First-principles data

the gas-phase dissociation CHClBr2⁺ (rearranged) → CHBr2 + Cl⁺ / ωB97M-V//ωB97X-D3(BJ) (remark: not checked against measurements) / dissociation energy at 0 K 6.05 eV
gas-phase dissociation Sn(acac)⁺ → Sn⁺ + acac, acac: acetylacetonato / ωB97M-V//ωB97X-D3(BJ) (remark: not checked against measurements) / dissociation energy at 0 K 4.98 eV
the gas-phase dissociation Sn(nBu)Cl3⁻ → Sn(nBu)Cl2⁻ + Cl / ωB97M-V//ωB97X-D3(BJ) (remark: not checked against measurements) / dissociation energy at 0 K 2.42 eV
loss of Cl⁺ from gas-phase BCl2(NCO)⁺ leaving neutral BCl(NCO) / ωB97M-V//ωB97X-D3(BJ) (remark: not checked against measurements) / dissociation energy at 0 K 6.94 eV
the gas-phase dissociation TeCl(NCO)⁺ → Te(NCO) + Cl⁺ / ωB97M-V//ωB97X-D3(BJ) (remark: not checked against measurements) / dissociation energy at 0 K 6.85 eV
gas-phase dissociation HfH(vinyl)3⁻ (rearranged) → HfH(vinyl)2 + C2H3⁻ / ωB97M-V//ωB97X-D3(BJ) (remark: not checked against measurements) / dissociation energy at 0 K 3.33 eV
loss of NH2⁺ from gaseous MoF5(NH2)⁺ to leave neutral MoF5 / ωB97M-V//ωB97X-D3(BJ) (remark: not checked against measurements) / dissociation energy at 0 K 2.82 eV
gas-phase dissociation BCl3(SMe2)⁺ (in loosely held pieces) → BCl2(SMe2) + Cl⁺ / ωB97M-V//ωB97X-D3(BJ) (remark: not checked against measurements) / dissociation energy at 0 K 8.91 eV
unimolecular decomposition BiOCl⁻ → Cl + BiO⁻ in vacuum / ωB97M-V//ωB97X-D3(BJ) (remark: not checked against measurements) / dissociation energy at 0 K 3.72 eV
formation of separated Pt(C2H4)(CO)2⁻ and CO from the weakly bound fragment complex Pt(C2H4)(CO)3⁻ in the gas phase / ωB97M-V//ωB97X-D3(BJ) (remark: not checked against measurements) / dissociation energy at 0 K 0.74 eV
formation of the S(OH)⁻ product ion from gas-phase S(OH)2⁻ by OH loss / ωB97M-V//ωB97X-D3(BJ) (remark: not checked against measurements; the ion is at best metastable) / dissociation energy at 0 K 1.54 eV
gas-phase dissociation SiMeI⁺ → SiMe + I⁺ / ωB97M-V//ωB97X-D3(BJ) (remark: not checked against measurements) / dissociation energy at 0 K 5.08 eV
gas-phase fragmentation [AsH2(OH)]⁺ → [AsH2]⁺ + OH / ωB97M-V//ωB97X-D3(BJ) (remark: not checked against measurements) / dissociation energy at 0 K 3.12 eV
the gas-phase dissociation AlCl2(OSiMe3)⁻ → AlCl(OSiMe3) + Cl⁻ / ωB97M-V//ωB97X-D3(BJ) (remark: not checked against measurements) / dissociation energy at 0 K 2.45 eV
gas-phase dissociation InCl2(Me-amd)⁻ → InCl(Me-amd)⁻ + Cl, Me-amd: N,N'-dimethylacetamidinato / ωB97M-V//ωB97X-D3(BJ) (remark: not checked against measurements) / dissociation energy at 0 K 2.91 eV
dissociation of RuH(CO)⁻ into Ru(CO) and H⁻ in the gas phase / ωB97M-V//ωB97X-D3(BJ) (remark: not checked against measurements; a ground state's spin is unsure) / dissociation energy at 0 K 3.04 eV
the gas-phase dissociation AlOCl⁻ → AlO + Cl⁻ / ωB97M-V//ωB97X-D3(BJ) (remark: not checked against measurements) / dissociation energy at 0 K 2.40 eV
the gas-phase dissociation MnO⁻ → Mn + O⁻ / ωB97M-V//ωB97X-D3(BJ) (remark: not checked against measurements) / dissociation energy at 0 K 3.51 eV
gas-phase dissociation RhCp(OH2)⁺ → Rh(OH2)⁺ + Cp / ωB97M-V//ωB97X-D3(BJ) (remark: not checked against measurements; a structure keeps a stray imaginary mode) / dissociation energy at 0 K 3.64 eV
the gas-phase dissociation AlMe(NMe3)⁺ → Al(NMe3) + CH3⁺ / ωB97M-V//ωB97X-D3(BJ) (remark: not checked against measurements) / dissociation energy at 0 K 6.80 eV
gas-phase dissociation AcOnBu⁻ (in loosely held pieces) → nBu + OAc⁻, parent molecule: butyl acetate / ωB97M-V//ωB97X-D3(BJ) (remark: not checked against measurements; the ion is at best metastable) / dissociation energy at 0 K 0.38 eV
gas-phase dissociation MoPhCl5⁺ (rearranged) → MoCl5 + Ph⁺ / ωB97M-V//ωB97X-D3(BJ) (remark: not checked against measurements) / dissociation energy at 0 K 2.46 eV
the gas-phase dissociation TaCl(OH)⁺ → Ta(OH) + Cl⁺ / ωB97M-V//ωB97X-D3(BJ) (remark: not checked against measurements) / dissociation energy at 0 K 10.81 eV
dissociation of WOCl4⁻ into WCl4 and O⁻ in the gas phase / ωB97M-V//ωB97X-D3(BJ) (remark: not checked against measurements; unsure, as CCSD(T) disagrees) / dissociation energy at 0 K 8.20 eV